Relaxed structures from a DFT study of N on O's site next to P on Si's site in ZrSiO4 (I41/amd)

They can include metastable forms and reference structures, such as a clean host or a free molecule. Learned potentials proposed many of the starting structures, and made any amorphous part.

A periodic cell (NO119PSi29Zr30, charge -2), relaxed in DD-r2SCAN (25.7% exact exchange):
180
Lattice="-9.8774 3.2925 -8.9279 3.2925 9.8774 8.9279 9.8774 -3.2925 -8.9279" pbc="T T T"
O 0.009 1.208 -15.957
Si 0.009 0.003 -14.886
O 1.226 3.302 -14.431
O 1.22 0.017 -13.82
Zr 3.285 0.004 -13.373
Si -0.005 3.305 -13.383
O -3.292 1.984 -13.111
O 3.285 2.085 -12.959
O -0.009 2.102 -12.307
O -0.012 4.52 -12.321
Zr -0.023 0.015 -11.909
Si 3.28 3.299 -11.9
O 2.07 0.003 -11.48
O 4.493 -0.001 -11.464
O 2.085 6.585 -11.484
O 2.068 3.308 -10.836
O 4.492 3.288 -10.838
O -4.462 3.445 -10.785
O -2.125 3.446 -10.784
Si 3.276 -0.022 -10.406
Zr -6.56 3.311 -10.415
Zr -0.026 3.31 -10.412
Si 3.297 6.588 -10.422
O 6.583 -1.212 -9.984
O -0.007 1.228 -9.985
O 6.584 1.208 -9.984
O -0.029 5.383 -9.985
O 3.269 1.201 -9.354
O 3.302 5.375 -9.359
O 3.301 7.8 -9.358
O -3.292 1.227 -9.335
O -3.298 5.384 -9.12
Si 0.003 0.01 -8.927
Si 6.583 -0.002 -8.898
Zr 3.287 3.284 -8.932
Si 0.002 6.595 -8.921
Zr -3.293 3.281 -8.825
O -7.791 3.306 -8.506
O -5.377 3.272 -8.478
O -1.21 3.275 -8.476
O 1.204 3.312 -8.506
O 5.371 3.297 -8.526
O 1.208 0.008 -7.858
O 5.346 0.002 -7.884
O 7.82 0.001 -7.882
O 1.227 6.57 -7.873
O 5.374 6.604 -7.87
O -1.191 6.602 -7.839
Si 6.583 3.287 -7.457
Zr 3.314 -0.023 -7.443
Si -6.595 3.295 -7.426
Si 0.009 3.301 -7.424
Zr -3.293 6.594 -7.431
Zr 3.291 6.588 -7.448
O -3.291 2.066 -6.971
O 3.274 2.087 -7.03
O 3.282 4.507 -7.034
O 3.305 8.67 -7.025
O -3.297 4.485 -6.931
O 6.571 -2.099 -6.482
O 0.01 2.086 -6.366
O 6.586 2.09 -6.404
O -6.58 4.506 -6.364
O -0.004 4.509 -6.359
O 6.583 4.527 -6.426
O 0.011 8.64 -6.418
Zr 0.012 0.007 -5.952
Si 3.28 3.297 -5.965
Zr -6.592 6.592 -5.95
Zr 6.583 6.587 -5.953
Si -3.293 3.271 -5.894
Zr -0.004 6.612 -5.934
Zr 6.582 -0.055 -5.79
O 4.458 -0.007 -5.56
O 8.709 -0.002 -5.556
O 2.064 0.002 -5.505
O -4.517 6.593 -5.506
O -2.086 6.587 -5.51
O 2.085 6.593 -5.54
O 4.498 6.595 -5.536
O 2.074 3.299 -4.895
O 4.487 3.33 -4.91
O 8.684 3.333 -4.909
O -2.111 9.859 -4.893
O 2.104 9.872 -4.891
O -4.509 3.267 -4.844
O -2.078 3.267 -4.843
Si 3.296 0.01 -4.458
Zr 6.585 3.297 -4.521
Si -3.3 6.585 -4.454
Si 3.288 6.602 -4.469
Zr -0.003 10 -4.503
Zr 0.008 3.301 -4.448
N 6.583 1.238 -4.085
O 6.579 5.413 -4.097
O 0.003 7.788 -4.052
O 0.005 1.216 -4.039
O 0.005 5.365 -4.022
O -6.586 7.804 -4.034
O 6.575 7.813 -4.03
O -3.292 1.216 -3.395
O 3.305 1.225 -3.394
O -3.298 5.371 -3.389
O 3.26 5.398 -3.4
O 9.912 5.391 -3.402
O -3.306 7.793 -3.385
O 3.302 7.81 -3.401
Si 0.014 0.007 -2.976
Zr 3.321 3.322 -2.983
Zr 9.85 3.317 -2.98
Si 0 6.601 -2.982
Si 6.579 6.576 -2.992
Zr -3.274 9.886 -2.985
Zr -3.295 3.291 -2.937
O 1.216 3.291 -2.552
O 5.325 3.464 -2.556
O 7.841 3.462 -2.558
O -5.366 9.887 -2.556
P 6.584 1.02 -2.543
O -1.208 3.295 -2.535
O -1.228 9.884 -2.536
O 1.226 9.885 -2.533
O 1.226 0.011 -1.912
O -1.212 6.59 -1.913
O 1.206 6.605 -1.905
O 5.368 6.564 -1.925
O 7.795 6.57 -1.935
Si 6.583 3.079 -1.546
Si 0.012 3.3 -1.482
Zr -3.295 6.586 -1.487
Zr 3.289 6.594 -1.49
Zr 9.879 6.581 -1.499
Si -0.002 9.91 -1.498
O 3.316 2.099 -1.053
O 3.246 4.525 -1.05
O 9.919 4.509 -1.063
O -3.298 8.677 -1.064
O 3.299 8.677 -1.063
O -3.282 11.106 -1.064
O 6.581 4.412 -0.452
O 0.014 2.085 -0.424
O 0.014 4.517 -0.427
O 6.567 8.633 -0.434
O -0.005 8.689 -0.428
Zr 0.003 0.008 -0.007
Si 3.282 3.312 0.011
Zr 6.583 6.487 -0.039
Zr 0 6.598 -0.013
Si -3.29 9.89 -0.004
O 8.664 6.529 0.376
O -2.082 6.597 0.402
O 2.08 6.61 0.423
O 4.498 6.572 0.413
O 11.095 6.559 0.387
O 2.068 3.289 1.073
O 4.476 3.322 1.094
O -2.079 9.895 1.062
O 2.082 9.886 1.064
Si 9.875 6.548 1.445
Zr -0.025 3.3 1.496
Si 3.294 6.592 1.485
Zr 0.002 9.872 1.48
O 0.015 5.39 1.899
O 6.572 5.375 1.896
O 0.012 7.806 1.896
O 6.572 7.784 1.892
O 3.299 7.805 2.548
O 3.281 5.385 2.555
O -3.305 11.964 2.566
Si 0.014 6.597 2.965
Si 6.571 6.587 2.963
O -1.204 9.882 3.397
O 1.219 9.884 3.396
O 1.223 6.597 4.03
O 5.359 6.589 4.031
Zr 3.29 6.591 4.468
Si 0.009 9.889 4.46
O 3.297 8.671 4.89
O 6.592 8.683 5.546
O 2.096 9.889 7.012

A periodic cell (NO119PSi29Zr30, charge +1, net moment 1 μB), relaxed in r2SCAN:
180
Lattice="-9.9343 3.3114 -8.9818 3.3114 9.9343 8.9818 9.9343 -3.3114 -8.9818" pbc="T T T"
O -0.01 1.222 -16.041
Si -0.004 0.003 -14.969
O 1.207 3.308 -14.552
O 1.215 0.005 -13.898
Zr 3.31 0.009 -13.476
Si 0 3.312 -13.471
O 3.314 2.097 -13.051
N -3.312 2.123 -12.995
O 0 2.098 -12.391
O 0.012 4.529 -12.396
Si 3.329 3.314 -11.977
P -3.312 3.374 -11.952
O 2.091 0.009 -11.551
O 4.528 0.005 -11.551
O 2.094 6.62 -11.549
O -4.499 3.356 -10.979
O -2.124 3.356 -10.979
O 2.107 3.312 -10.902
O 4.538 3.312 -10.897
Si 3.31 0.005 -10.479
Zr -6.681 3.315 -10.491
Zr 0.059 3.313 -10.491
Si 3.312 6.622 -10.476
O 6.619 -1.223 -10.055
O -0.01 1.225 -10.058
O 6.624 1.217 -10.054
O -0.004 5.396 -10.059
O -3.312 1.249 -9.43
O 3.31 1.222 -9.402
O -3.313 5.391 -9.415
O 3.315 5.402 -9.403
O 3.31 7.842 -9.403
Si -0.005 0.004 -8.984
Si 6.622 -0.004 -8.988
Zr 3.33 3.312 -8.97
Si -0.002 6.616 -8.984
Zr -3.312 3.316 -8.925
O -7.845 3.316 -8.566
O -5.406 3.316 -8.59
O -1.217 3.308 -8.59
O 1.223 3.306 -8.565
O 5.413 3.3 -8.542
O 1.215 0.004 -7.912
O 5.404 -0.001 -7.91
O 7.839 -0.005 -7.91
O -1.222 6.611 -7.913
O 1.217 6.61 -7.911
O 5.406 6.632 -7.91
Zr 3.304 0 -7.491
Si -6.621 3.32 -7.498
Si -0.003 3.302 -7.498
Si 6.629 3.306 -7.465
Zr -3.311 6.635 -7.478
Zr 3.311 6.623 -7.484
O -3.313 2.099 -7.061
O 3.323 2.088 -7.052
O -3.311 4.524 -7.059
O 3.319 4.526 -7.058
O 3.305 8.718 -7.059
O 6.619 -2.107 -6.409
O -0.008 2.086 -6.424
O 6.626 2.1 -6.368
O -6.616 4.536 -6.424
O -0.01 4.518 -6.424
O 6.626 4.539 -6.405
O -0.005 8.697 -6.416
Zr 6.622 -0.008 -6.027
Si -3.312 3.311 -5.975
Si 3.317 3.31 -5.982
Zr -6.621 6.627 -5.99
Zr 0 6.599 -5.996
Zr 6.621 6.643 -5.997
O 2.103 -0.001 -5.571
O -4.528 6.623 -5.563
O -2.093 6.618 -5.565
O 2.091 6.617 -5.566
O 4.53 6.626 -5.565
O 4.557 -0.003 -5.53
O 8.688 -0.005 -5.531
O -4.533 3.314 -4.912
O -2.092 3.308 -4.911
O 2.094 3.31 -4.916
O 4.535 3.312 -4.905
O 8.711 3.31 -4.906
O -2.089 9.945 -4.912
O 2.086 9.942 -4.913
Si 3.31 0.002 -4.488
Zr 0 3.301 -4.493
Zr 6.623 3.38 -4.474
Si -3.309 6.621 -4.488
Si 3.31 6.623 -4.493
Zr -0.002 9.86 -4.493
O -0.002 1.214 -4.071
O -0.001 5.385 -4.067
O 6.621 5.428 -4.067
O -6.618 7.843 -4.065
O -0.002 7.81 -4.066
O 6.619 7.856 -4.071
O 6.622 1.241 -3.954
O -3.315 1.219 -3.419
O 3.299 1.219 -3.413
O -3.309 5.404 -3.415
O 3.312 5.407 -3.418
O 9.93 5.406 -3.418
O -3.306 7.841 -3.417
O 3.307 7.842 -3.421
Zr -3.312 3.311 -2.99
Zr 3.306 3.321 -2.991
Zr 9.939 3.318 -2.992
Si 0 6.596 -2.988
Si 6.619 6.647 -2.991
Zr -3.316 9.927 -2.992
Zr 3.314 9.927 -2.993
O -1.219 3.305 -2.568
O 1.218 3.305 -2.569
O 5.405 3.333 -2.564
O 7.84 3.332 -2.564
O -5.404 9.937 -2.567
O -1.221 9.916 -2.571
O 1.218 9.916 -2.571
O 1.205 -0.001 -1.921
O -1.217 6.613 -1.914
O 1.218 6.614 -1.917
O 5.401 6.632 -1.92
O 7.836 6.631 -1.92
Si -0.001 3.308 -1.496
Si 6.622 3.318 -1.489
Zr -3.305 6.621 -1.489
Zr 3.309 6.624 -1.495
Zr 9.927 6.62 -1.497
Si -0.001 9.941 -1.499
O 3.317 2.09 -1.075
O 3.309 4.529 -1.073
O 9.935 4.525 -1.073
O -3.313 8.717 -1.069
O 3.311 8.719 -1.075
O -3.304 11.161 -1.077
O 0.001 2.09 -0.422
O 0.001 4.526 -0.42
O 6.622 4.528 -0.41
O -0.002 8.729 -0.415
O 6.619 8.721 -0.423
Si 3.314 3.311 -0.001
Zr 0 6.622 0.005
Zr 6.619 6.628 0.002
Zr 13.227 6.621 0.007
Si -3.31 9.94 -0.002
O -2.09 6.614 0.439
O 2.09 6.624 0.427
O 4.528 6.623 0.425
O 8.71 6.615 0.424
O 11.145 6.616 0.425
O 2.094 3.31 1.071
O 4.533 3.311 1.072
O -2.09 9.946 1.069
O 2.088 9.937 1.07
Zr 0.006 3.31 1.49
Si 3.31 6.623 1.498
Si 9.927 6.612 1.498
Zr -0.001 9.925 1.5
O -0.007 5.398 1.929
O 6.624 5.409 1.928
O -0.004 7.838 1.925
O 6.626 7.848 1.923
O 3.31 5.405 2.571
O 3.312 7.842 2.57
O -3.303 12.037 2.557
Si -0.004 6.619 2.999
Si 6.623 6.63 2.997
Zr 3.309 9.93 2.991
O -1.221 9.937 3.415
O 1.215 9.934 3.415
O 1.216 6.623 4.07
O 5.407 6.628 4.071
Zr 3.311 6.623 4.492
Si -0.003 9.936 4.49
O 3.308 8.714 4.915
O 6.622 8.722 5.573
Si 3.296 9.932 5.984
O 2.085 9.934 7.062

A periodic cell (NO119PSi29Zr30), relaxed in r2SCAN:
180
Lattice="-9.9343 3.3114 -8.9818 3.3114 9.9343 8.9818 9.9343 -3.3114 -8.9818" pbc="T T T"
O 0.009 1.213 -16.043
O 1.227 3.314 -14.543
O 1.22 -0.002 -13.897
Zr 3.314 -0.005 -13.476
Si 0.004 3.308 -13.476
O 3.312 2.09 -13.053
O -3.313 2.088 -12.924
O 0.006 2.094 -12.395
O 0 4.525 -12.398
P -3.313 3.346 -11.997
Si 3.316 3.309 -11.981
O 2.093 0.001 -11.551
O 4.53 0.001 -11.551
O 2.089 6.621 -11.551
O -4.484 3.284 -10.954
O -2.141 3.284 -10.954
O 2.094 3.31 -10.907
O 4.53 3.309 -10.905
Si 3.312 0 -10.478
Zr -6.65 3.311 -10.495
Zr 0.024 3.312 -10.497
Si 3.306 6.624 -10.478
O -0.007 1.221 -10.057
O 6.623 1.223 -10.053
O -0.006 5.402 -10.058
O 6.622 -1.211 -10.049
O -3.312 1.22 -9.408
O 3.308 1.221 -9.409
O -3.312 5.39 -9.418
O 3.308 5.404 -9.407
O 3.306 7.843 -9.405
Si -0.001 0.002 -8.982
Si 6.623 0.008 -8.972
Zr -3.313 3.305 -8.966
Zr 3.317 3.31 -8.98
Si -0.001 6.622 -8.984
Zr 3.303 9.935 -8.973
O -7.841 3.306 -8.566
O -5.406 3.308 -8.586
O -1.22 3.311 -8.588
O 1.215 3.31 -8.568
O 5.405 3.322 -8.566
O 1.216 0.003 -7.91
O 5.399 0.01 -7.909
O 7.846 0.009 -7.909
O -1.22 6.62 -7.911
O 1.217 6.618 -7.909
O 5.402 6.629 -7.913
Zr 3.315 -0.004 -7.485
Si -6.619 3.306 -7.495
Si -0.007 3.31 -7.498
Si 6.625 3.329 -7.493
Zr -3.312 6.625 -7.485
Zr 3.313 6.622 -7.485
O -3.311 2.096 -7.064
O 3.313 2.093 -7.062
O -3.311 4.525 -7.065
O 3.307 4.529 -7.064
O 3.304 8.714 -7.057
O 6.622 -2.087 -6.356
O -0.013 2.093 -6.424
O 6.624 2.103 -6.435
O -6.614 4.526 -6.424
O -0.011 4.528 -6.425
O 6.623 4.543 -6.424
O -0.001 8.719 -6.405
Si -3.311 3.311 -5.984
Si 3.308 3.312 -5.989
Zr -6.623 6.62 -5.993
Zr 0 6.619 -5.995
Zr 6.623 6.613 -5.979
Si 3.31 9.933 -5.985
Zr 6.622 0.044 -5.95
O 2.082 0.005 -5.56
O 4.513 -0.034 -5.573
O 8.731 -0.034 -5.573
O -4.528 6.619 -5.567
O -2.092 6.62 -5.564
O 2.09 6.622 -5.564
O 4.527 6.624 -5.565
O -4.53 3.311 -4.914
O -2.093 3.311 -4.914
O 2.085 3.309 -4.922
O 4.52 3.32 -4.912
O 8.723 3.319 -4.911
O -2.094 9.938 -4.906
O 2.093 9.937 -4.907
Si 3.306 -0.004 -4.494
Zr -0.001 3.309 -4.494
Zr 6.622 3.272 -4.482
Si -3.311 6.62 -4.493
Si 3.31 6.622 -4.491
Zr 0 9.909 -4.473
O -0.008 1.218 -4.067
N 6.621 1.2 -4.05
O 0.002 5.401 -4.072
O 6.625 5.409 -4.066
O -6.619 7.84 -4.067
O 0.001 7.835 -4.069
O 6.624 7.845 -4.061
O -3.312 1.221 -3.412
O 3.309 1.213 -3.417
O -3.311 5.403 -3.419
O 3.306 5.406 -3.417
O 9.939 5.41 -3.412
O -3.312 7.84 -3.42
O 3.313 7.84 -3.418
Zr -3.311 3.312 -2.987
Zr 3.317 3.315 -2.998
Zr 9.926 3.319 -2.997
Si 0.002 6.615 -2.994
Si 6.625 6.62 -2.992
Zr -3.316 9.93 -2.991
Zr 3.315 9.929 -2.992
O -1.217 3.312 -2.57
O 1.22 3.306 -2.572
O 5.394 3.339 -2.552
O 7.85 3.339 -2.552
O -5.407 9.937 -2.567
O -1.22 9.915 -2.563
O 1.22 9.915 -2.563
O 1.213 0 -1.922
O -1.217 6.62 -1.925
O 1.22 6.623 -1.922
O 5.406 6.622 -1.916
O 7.841 6.623 -1.911
Si 0.003 3.31 -1.498
Si 6.622 3.314 -1.495
Zr -3.31 6.623 -1.499
Zr 3.314 6.62 -1.495
Zr 9.93 6.63 -1.484
Si 0 9.929 -1.492
O 3.316 2.086 -1.076
O 3.303 4.527 -1.072
O 9.941 4.536 -1.065
O -3.316 8.72 -1.075
O 3.315 8.717 -1.073
O -3.306 11.157 -1.076
O 0.002 2.091 -0.425
O 0.005 4.529 -0.426
O 6.625 4.524 -0.408
O 0 8.714 -0.416
O 6.622 8.717 -0.423
Si 3.311 3.306 -0.003
Zr 0.001 6.619 0.001
Zr 6.623 6.623 0.005
Si -3.311 9.938 0.001
O -2.091 6.634 0.415
O 2.094 6.623 0.425
O 4.53 6.619 0.425
O 8.716 6.644 0.444
O 11.149 6.646 0.445
O 2.094 3.305 1.072
O 4.532 3.307 1.068
O -2.091 9.937 1.07
O 2.09 9.934 1.07
Zr -0.005 3.308 1.497
Si 3.312 6.622 1.498
Si 9.932 6.648 1.524
Zr -0.003 9.927 1.501
O -0.002 5.403 1.922
O 6.626 5.402 1.93
O 0.003 7.839 1.922
O 6.612 7.837 1.922
O 3.314 5.402 2.569
O 3.312 7.841 2.571
O -3.303 12.025 2.562
Si 0.001 6.621 2.996
Si 6.623 6.623 2.999
Zr 3.309 9.934 2.991
O -1.215 9.939 3.419
O 1.217 9.937 3.42
O 1.222 6.62 4.066
O 5.404 6.623 4.072
Zr 3.309 6.622 4.493
Si 0 9.937 4.496
O 3.304 8.715 4.918
O 6.615 8.717 5.569
Si 3.301 9.935 5.988
O 2.09 9.937 7.07

A periodic cell (NO119PSi29Zr30, charge -2), relaxed in r2SCAN:
180
Lattice="-9.9343 3.3114 -8.9818 3.3114 9.9343 8.9818 9.9343 -3.3114 -8.9818" pbc="T T T"
O 0.009 1.216 -16.054
Si 0.009 0.004 -14.975
O 1.234 3.321 -14.519
O 1.228 0.017 -13.903
Zr 3.304 0.004 -13.453
Si -0.004 3.323 -13.464
O -3.311 2 -13.19
O 3.304 2.097 -13.038
O -0.009 2.112 -12.381
O -0.014 4.546 -12.395
Zr -0.023 0.015 -11.981
Si 3.299 3.318 -11.972
O 2.081 0.004 -11.55
O 2.097 6.623 -11.553
O 4.52 0 -11.534
O 2.079 3.327 -10.9
O 4.519 3.307 -10.903
O -4.49 3.459 -10.852
O -2.135 3.459 -10.851
Si 3.295 -0.022 -10.468
Zr -6.597 3.33 -10.477
Zr -0.027 3.329 -10.475
Si 3.316 6.625 -10.485
O 6.62 -1.22 -10.044
O -0.007 1.235 -10.046
O 6.622 1.216 -10.045
O -0.029 5.414 -10.046
O -3.311 1.235 -9.392
O 3.288 1.209 -9.41
O 3.322 5.406 -9.414
O 3.32 7.846 -9.413
O -3.317 5.416 -9.176
Si 0.003 0.01 -8.981
Si 6.621 -0.002 -8.952
Zr 3.305 3.303 -8.986
Si 0.002 6.633 -8.974
Zr -3.312 3.3 -8.879
O -7.836 3.325 -8.558
O 1.212 3.331 -8.558
O 5.401 3.315 -8.578
O -5.407 3.292 -8.529
O -1.218 3.295 -8.528
O 1.216 0.008 -7.905
O 5.377 0.002 -7.93
O 7.865 0.001 -7.928
O -1.2 6.64 -7.886
O 1.235 6.608 -7.92
O 5.405 6.642 -7.917
Zr 3.332 -0.023 -7.488
Si -6.633 3.314 -7.471
Si 0.009 3.32 -7.469
Si 6.621 3.306 -7.502
Zr -3.312 6.632 -7.473
Zr 3.309 6.626 -7.493
O 3.293 2.098 -7.073
O 3.302 4.534 -7.077
O 3.324 8.719 -7.068
O -3.31 2.077 -7.014
O -3.316 4.512 -6.974
O 6.608 -2.11 -6.52
O 6.621 4.554 -6.464
O 0.011 8.688 -6.456
O 0.01 2.097 -6.404
O 6.624 2.101 -6.443
O -6.618 4.533 -6.402
O -0.004 4.536 -6.397
Zr 0.011 0.007 -5.988
Si 3.299 3.316 -6.001
Zr -6.63 6.631 -5.986
Zr 6.621 6.625 -5.989
Zr -0.004 6.651 -5.969
Si -3.312 3.29 -5.93
Zr 6.619 -0.057 -5.829
O 4.486 -0.007 -5.592
O 8.757 -0.002 -5.589
O 2.097 6.631 -5.574
O 4.525 6.632 -5.569
O 2.075 0.002 -5.54
O -4.544 6.631 -5.54
O -2.097 6.624 -5.543
O -4.536 3.286 -4.873
O -2.089 3.285 -4.872
O 2.085 3.317 -4.924
O 4.514 3.349 -4.939
O 8.732 3.352 -4.938
O -2.121 9.917 -4.922
O 2.114 9.929 -4.921
Zr 6.623 3.317 -4.551
Si 3.314 0.01 -4.485
Zr 0.008 3.32 -4.475
Si -3.319 6.623 -4.48
Si 3.307 6.64 -4.496
Zr -0.003 10.059 -4.531
O 0.005 1.224 -4.064
N 6.621 1.245 -4.113
O 6.617 5.442 -4.12
O -6.624 7.849 -4.06
O 0.003 7.833 -4.077
O 6.613 7.859 -4.055
O 0.005 5.394 -4.046
O -3.311 1.224 -3.415
O 3.325 1.233 -3.414
O -3.317 5.401 -3.409
O 3.278 5.428 -3.42
O 9.97 5.421 -3.422
O -3.324 7.839 -3.405
O 3.32 7.856 -3.421
Si 0.014 0.007 -2.994
Zr -3.314 3.31 -2.955
Zr 3.34 3.34 -3.001
Zr 9.907 3.336 -2.998
Si 0 6.638 -3
Si 6.617 6.615 -3.009
Zr -3.292 9.943 -3.003
P 6.622 1.026 -2.56
O -1.216 3.313 -2.551
O 1.224 3.309 -2.568
O 5.355 3.483 -2.572
O 7.887 3.482 -2.573
O -5.396 9.944 -2.572
O -1.235 9.943 -2.553
O 1.234 9.943 -2.55
O 1.234 0.012 -1.922
O -1.22 6.627 -1.924
O 1.214 6.642 -1.915
O 5.398 6.602 -1.936
O 7.841 6.607 -1.946
Si 6.621 3.099 -1.555
Si 0.011 3.319 -1.491
Zr -3.314 6.624 -1.496
Zr 3.308 6.631 -1.498
Zr 9.936 6.619 -1.508
Si -0.002 9.966 -1.508
O 3.336 2.11 -1.06
O 9.976 4.536 -1.069
O 3.265 4.552 -1.057
O -3.316 8.726 -1.071
O 3.318 8.726 -1.07
O -3.301 11.17 -1.071
O 6.619 4.439 -0.455
O 0.013 2.096 -0.426
O 0.014 4.543 -0.429
O -0.005 8.738 -0.431
O 6.605 8.682 -0.435
Zr 0.003 0.008 -0.007
Si 3.301 3.331 0.011
Zr 6.621 6.525 -0.039
Zr 0 6.636 -0.013
Si -3.309 9.947 -0.004
O -2.093 6.635 0.404
O 2.091 6.648 0.425
O 4.525 6.61 0.415
O 8.713 6.567 0.378
O 11.16 6.596 0.389
O 2.079 3.308 1.081
O 4.504 3.342 1.101
O 2.093 9.943 1.07
O -2.09 9.952 1.069
Zr -0.025 3.319 1.504
Si 3.313 6.63 1.494
Si 9.931 6.585 1.454
Zr 0.002 9.929 1.489
O 0.014 5.42 1.91
O 6.61 5.406 1.907
O 6.61 7.831 1.903
O 0.012 7.852 1.907
O 3.3 5.415 2.571
O 3.318 7.851 2.564
O -3.324 12.032 2.582
Si 0.014 6.635 2.983
Si 6.609 6.626 2.981
O -1.212 9.939 3.418
O 1.227 9.941 3.416
O 1.231 6.635 4.055
O 5.39 6.626 4.056
Zr 3.309 6.629 4.495
Si 0.009 9.946 4.487
O 3.316 8.72 4.919
O 6.63 8.732 5.579
O 2.107 9.947 7.056
